Formula & Space group & Case & Functional & Bulk modulus [GPa] & expt. \\
\hline
GaRu$_3$ & Pm$\bar{3}$m, #221 & - & PBEsol & 269 & - \\
Rh$_7$Cu$_5$ & P3m1, #156 & - & PET-OMat-S (machine-learned potential) & 192 & - \\
Zn$_2$RhY$_3$ & P4/mmm, #123 & - & MACE-MPA-0 (machine-learned potential) & 69 & - \\
Sn$_2$TeS$_6$ & P$\bar{3}$1m, #162 & - & r2SCAN+D3(BJ) & 33 & - \\
Mg$_2$CdHf & P4/mmm, #123 & keeping the TiCdMg$_2$ lattice & HSE06 & 90 & - \\
Bi$_2$ZnMgPd$_8$Mn$_4$ & C2/m, #12 & - & PBEsol & 128 & - \\
Rh$_4$Co & I4/m, #87 & - & SevenNet-0 (machine-learned potential) & 248 & - \\
silicon diselenide & P$\bar{3}$m1, #164 & - & PET-OMat-S+D3(BJ) (machine-learned potential) & 52 & - \\
Al$_3$S$_4$ & P$\bar{4}$3m, #215 & - & MACE-MPA-0 (machine-learned potential) & 58 & - \\
MoNbB & Cmcm, #63 & - & PET-OMat-S (machine-learned potential) & 250 & - \\
NbTi$_3$CN$_3$ & Amm2, #38 & - & PET-OMat-S (machine-learned potential) & 264 & - \\
SnInIrCa & Cmc2$_1$, #36 & under 2 GPa pressure & r²SCAN & 92 & - \\
LaCuO2 & P63/mmc & - & PBEsol & 111 & LaCuO2 (delafossite, rhombohedral, R-3m): bulk modulus = 154 GPa (powder, high-pressure XRD) \\
NbTaGa$_2$O$_8$ & Cmmm, #65 & under 6 GPa pressure & PBEsol & 238 & - \\
Cu$_4$AuIr & Pmmm, #47 & - & PET-OMat-S (machine-learned potential) & 162 & - \\
Al$_4$Nb$_2$La & I4/mmm, #139 & - & r²SCAN & 105 & - \\
WMo2NbSe8 & P3m1 & - & r2SCAN+D3(BJ) & 51 & - \\
Li$_3$Pt$_{12}$Co & P4/mmm, #123 & - & MACE-MPA-0 (machine-learned potential) & 187 & - \\
Rh4Zn3Bi & I4/mmm & - & PBEsol & 186 & - \\
MoSc$_6$O$_{12}$ & R$\bar{3}$, #148 & - & PBEsol0 & 190 & - \\
NbCo4Ru5 & P4/mmm & - & PET-OMat-S (machine-learned potential) & 232 & - \\
GdGaO3 & Pm-3m & - & r²SCAN & 210 & - \\
Pt$_2$CoRh$_{21}$ & Immm, #71 & - & SevenNet-l3i5 (machine-learned potential) & 264 & - \\
Li$_2$SiSeO$_6$ & R3, #146 & - & HSE06 & 106 & - \\
CuAg & R$\bar{3}$m, #166 & - & MEAM (force field) & 133 & - \\
Ca$_6$SiGeO$_2$ & P4/mmm, #123 & - & BEEF-vdW & 56 & - \\
LaCo3CuC & P6/mmm & - & MACE-MPA-0 (machine-learned potential) & 139 & - \\
Al$_2$Fe$_3$Si & P$\bar{3}$m1, #164 & - & PBEsol & 215 & - \\
In$_{12}$AuPtSr$_2$ & I4/mmm, #139 & - & HSE06 & 51 & - \\
Fe7Co & I4/mmm & - & EAM (force field) & 175 & - \\
Cd$_2$SiGeO$_6$ & R$\bar{3}$, #148 & ordered R$\bar{3}$ structure with 100% unlike-atom pairs & MACE-MPA-0+D3(BJ) (machine-learned potential) & 163 & - \\
ZnCd$_4$O$_5$ & R3m, #160 & - & MACE-MPA-0 (machine-learned potential) & 93 & - \\